{"formula": "CaAl2O4", "sg": "P21/m", "xc": "r2SCAN", "incompressibility [GPa]": 169}
{"formula": "TiZnSn6", "sg": "P3m1", "xc": "r2SCAN", "calculated density [g/cm^3]": 5.94, "E_hull (compound itself excluded from the hull) [meV atom⁻¹]": 84, "cohesive energy E_c [eV per atom]": 3.24}
{"formula": "Ti3Se", "sg": "Pm-3n", "xc": "r2SCAN", "formation energy per atom [eV per atom]": -0.4}
{"formula": "Ag2BiGeO5", "sg": "P-1", "xc": "r2SCAN+rVV10", "calculated density [g/cm^3]": 7.10, "cohesive energy E_c [eV per atom]": 4.05}
{"formula": "CoOF", "sg": "Pmn21", "xc": "a study of an altermagnet's splitting in HSE06 (with r2SCAN's k-mesh correction)", "remark": "from a coarse k-mesh", "mean altermagnetic spin-splitting energy calculated with the HSE06 hybrid functional [eV]": 0.066}
{"formula": "CrAg", "sg": "P4/nmm", "xc": "r2SCAN", "atomic volume [Å^3/atom]": 15}
{"formula": "Sc2MoO5", "sg": "C2/m", "xc": "r2SCAN", "magnetic moment per atom [Bohr magnetons per atom]": 0.0}
{"formula": "SnSiF", "sg": "P-3", "xc": "r2SCAN+rVV10", "formation energy per atom [eV per atom]": -1.3}
{"formula": "ZrNb2C2", "sg": "Immm", "xc": "PBEsol+DMFT at 600 K with a fixed double counting", "share of the density of states projected onto magnetic ions at the poorer gap edge in dynamical mean-field theory (0 if there is no gap or a wide band sets it) [%]": 0.00}
{"formula": "CoIr2S4", "sg": "Fd-3m", "xc": "HSE06", "calculated band gap E_g [eV]": 1.5}
{"formula": "ZnFeO2", "sg": "P-4m2", "xc": "r2SCAN+U", "calculated density [g/cm^3]": 5.25, "E_hull (compound itself excluded from the hull) [meV atom⁻¹]": 49}
{"formula": "ordered ZnSn0.5Ge0.5P2", "sg": "I-4", "xc": "r2SCAN", "magnetic moment per atom [Bohr magnetons per atom]": 0.0}
{"formula": "Mg2TaO4", "sg": "Pnnm", "xc": "r2SCAN", "calculated density [g/cm^3]": 6.44, "E_hull (compound itself excluded from the hull) [meV atom⁻¹]": 132, "cohesive energy E_c [eV per atom]": 6.11}
{"formula": "InSbO3", "sg": "C2", "xc": "r2SCAN+rVV10", "atomic volume [Å^3/atom]": 14}
{"formula": "KNa2Ca4Fe8As8P4", "sg": "P-1", "xc": "r2SCAN", "magnetic moment per atom [Bohr magnetons per atom]": 0.0}
{"formula": "Co3Cu5", "sg": "R-3m", "case": "double counting: fixed, bands: pbesol, kelvin: 600", "xc": "PBEsol+DMFT at 600 K with a fixed double counting, paramagnetic", "charge gap of the paramagnetic DMFT solution [eV]": 0.0, "correlation-induced mass enhancement calculated with DMFT": 2.63, "DMFT-calculated electronic heat capacity coefficient per f.u. [mJ/(mol K²)]": 77.7, "maximum persistent local moment μ_loc (one Cartesian component, paramagnetic DMFT) [μ_B]": 0.96, "largest single-axis instantaneous local moment from dynamical mean-field theory [μ_B]": 1.64}
{"formula": "2H-NbTe2", "sg": "P63/mmc", "xc": "r2SCAN+rVV10", "incompressibility [GPa]": 33}
{"formula": "ordered MnIn0.5Ga0.5AlTe3Se", "sg": "Pm", "xc": "r2SCAN+rVV10", "calculated density [g/cm^3]": 4.99, "E_hull (compound itself excluded from the hull) [meV atom⁻¹]": 43, "cohesive energy E_c [eV per atom]": 3.46}
{"formula": "FePd2Se2", "sg": "Ibam", "xc": "PBEsol", "calculated density [g/cm^3]": 9.24, "E_hull (compound itself excluded from the hull) [meV atom⁻¹]": -17, "DOS at E_F [per eV per atom]": 0.30}
{"formula": "BaLaMn2O5", "sg": "P4/nmm", "xc": "r2SCAN+U", "shear modulus G [GPa]": 67, "elastic modulus [GPa]": 171}
{"formula": "MnPdPt", "sg": "Pmmm", "xc": "r2SCAN", "calculated band gap E_g [eV]": 0.0}
{"formula": "LaCm3Co8", "sg": "P-4m2", "xc": "r2SCAN", "atomic volume [Å^3/atom]": 16}
{"formula": "Ta2VC2", "sg": "R-3m", "case": "compare: mixture", "xc": "RPBE against the same mixture", "RPBE energy relative to the mixture of competing phases [meV atom⁻¹]": 65}
{"formula": "Cr7SbO12", "sg": "R-3", "xc": "r2SCAN+U+rVV10", "formation energy per atom [eV per atom]": -2.3}
{"formula": "Ti2AlN", "sg": "P63/mmc", "xc": "r2SCAN", "formation energy per atom [eV per atom]": -1.3}
{"formula": "Ca3Ti2O6", "sg": "C2/m", "case": "double counting: following, bands: r2scan, kelvin: 600", "xc": "r2SCAN+DMFT at 600 K", "proportion of the DMFT states at the poorer bandgap edge belonging to one kind of magnetic ion [%]": 87}
{"formula": "BN", "sg": "P63/mmc", "observed": "cohesive energy = 6.6 eV per atom (hexagonal)", "xc": "AFQMC on cohesion (with the RPA's size correction)", "atomisation energy per atom calculated with AFQMC [eV per atom]": 6.78, "correlation fraction of the cohesive energy (E_coh^corr/E_coh) [%]": 27}
{"formula": "CeMnCl6", "sg": "P2/c", "xc": "r2SCAN+U", "largest local moment [μ_B]": 4.45, "volume magnetization μ_0M [T]": 0.00, "FM stabilisation energy against the most favourable competing order [meV per magnetic atom]": -1}
{"formula": "CuAlSeS(100) slab", "sg": "Pna21", "xc": "r2SCAN", "E_surf [J m-2]": 0.5}
{"formula": "Ge2SiO6", "sg": "I-42d", "xc": "HSE06", "calculated smallest direct band-gap energy E_g,dir [eV]": 6.39, "calculated density [g/cm^3]": 3.11, "E_hull (compound itself excluded from the hull) [meV atom⁻¹]": 16}
{"formula": "In2Te5(I)", "sg": "Cc", "observed": "In2Te5 (phase not stated): formation enthalpy = -191.7 kJ/mol", "xc": "r2SCAN+rVV10", "formation energy per atom [eV per atom]": -0.3}
{"formula": "MnIrAl2(103) slab", "sg": "P4/mmm", "xc": "r2SCAN", "E_surf [J m-2]": 1.8}